DFT results

r2SCAN+rVV10 gives the (110) surface plane of Pd₅AgZn₄ (P4/mmm, no. 123) (8.2-Å-thick slab) a work function of 4.63 eV.
MS-PBEl predicts that the (010) surface plane of Mg₂ZnSi (Amm2, no. 38) (5.8-Å-thick slab) has a work function of 4.03 eV.
r²SCAN predicts that the (112̄0) surface plane of ZrMo₂SiC₄ (P3m1, no. 156) (8.5-Å-thick slab) has a work function of 3.92 eV.
r²SCAN predicts that the (112̄0) surface plane of SrMgAuAg (R3m, no. 160) (11.7-Å-thick slab) has a work function of 3.41 eV.
r2SCAN+SOC predicts that the (100) surface plane of Pd₃Au₃Cu₂ (Immm, no. 71) (5.9-Å-thick slab) has a work function of 5.01 eV.
HSE predicts that the (101) surface plane of YbCuSb₂ (P4/nmm, no. 129) (11.7-Å-thick slab) has a work function of 4.78 eV.
r²SCAN gives a (010)-cut slab of PtNi₂ (~11 Å thick) a work function of 5.27 eV.
r²SCAN gives the (100) surface plane of YNi₂Al₂ (I4/mmm, no. 139) (6.0-Å-thick slab) a work function of 3.93 eV.
HSE gives the (100) surface plane of CuZn₃Ga (Cmcm, no. 63) (6.4-Å-thick slab) a work function of 4.54 eV.
LDA gives a (0001)-cut slab of V₂Ru (approximately 13 Å thick, {111} in cubic notation) a work function of 3.73 eV.
HSE predicts that the (110) surface plane of BaPdCuGa₂ (P4/nmm, no. 129) (8.7-Å-thick slab) has a work function of 3.06 eV.
HISS+SOC predicts that a (101)-cut slab of BaPt₄Al₄ (~8 Å thick, indexed on the ordered crystal's axes) has a work function of 4.28 eV.
LDA gives the (100) surface plane of BaIrGe (P4/nmm, no. 129) (4.2-Å-thick slab) a work function of 2.22 eV.
LDA predicts that the (010) surface of MnNi5 (Cmmm) (15.7 Å film) has a work function of 4.86 eV.
r²SCAN gives the (112̄0) surface plane of Nb₄GeC₂Sb (P6̄m2, no. 187) (4.9-Å-thick slab) a work function of 4.03 eV.
LDA predicts that the (001) surface plane of Mn₄GeS₈ (F4̄3m, no. 216) (13.9-Å-thick slab) has a work function of 4.97 eV.
optB88-vdW predicts that the (010) surface plane of YScMn₂CSi₂ (Cm, no. 8) (3.7-Å-thick slab) has a work function of 3.66 eV.
HISS gives the (110) surface plane of BaVSn₂F₈ (P1̄, no. 2) (10.4-Å-thick slab) (remark: doubtful: the run may have ended in a false, metastable or unconverged electronic or spin state) a work function of 3.40 eV.
LDA gives the (110) surface plane of Au₃Ag₂ (P4/m, no. 83) (18.0-Å-thick slab) a work function of 4.72 eV.
LDA predicts that a (0001)-cut slab of Ta₂Nb₅ (around 13 Å thick, {111} surface in the parent cubic setting, substitutional Mo on the outermost Ta sites) has a work function of 4.38 eV.
r2SCAN+rVV10 gives the (101̄0) surface plane of IrRh₂NiAl₄ (R3̄m, no. 166) (3.6-Å-thick slab) a work function of 4.54 eV.
r2SCAN+rVV10 gives the (110) surface of MgPtPdGe (F-43m) (4.4 Å film) a work function of 4.05 eV.
HSE predicts that the (0001) surface plane of VPt₃ (P6₃/mmc, no. 194) (8.9-Å-thick slab) (remark: doubtful) has a work function of 5.10 eV.
HSE predicts that the (110) surface plane of Sc₃Ru₂Al (P4/mmm, no. 123) (6.9-Å-thick slab) has a work function of 4.17 eV.